TASK predicts that orthorhombic ordered Rb0.5Na2.5As(010) (Immm, orthorhombic) (thickness t = 13.4 Å) has an electron affinity of 0.95 eV.

MS1 predicts that a 2D sheet of Cl2 P1 Rh1 (remark: doubtful) has an electron affinity of 4.68 eV.

r2SCAN+D3(BJ)-ATM gives orthorhombic Cl3 F1 Rb2 V1(100) (Immm, orthorhombic) (thickness t = 6.3 Å) (remark: not the ground state) an electron affinity of 1.59 eV.

DFT (r2SCAN) predicts that a (001) slab of manganese dioxide (MnO2) (thickness ~10 Å, S replacing the outermost O atoms) has an electron affinity of 5.89 eV.

rVV10 gives a 2D sheet of monoclinic Br2 O2 Pb4 S1 (C2/m, monoclinic) (1L) an electron affinity of 3.95 eV.

DFT-PBEsol predicts that the (100) surface of Cs3VO2S2 (Imm2) (16.3 Å film) has an electron affinity of 1.89 eV.

TASK gives orthorhombic ordered AlP0.4As0.2Sb0.4(100) (Imm2, orthorhombic) (thickness t = 4.1 Å) an electron affinity of 3.11 eV.

TM gives monoclinic Cd2 Pb1 Se3(010) (C2/c, monoclinic) (thickness t = 6.2 Å) an electron affinity of 4.00 eV.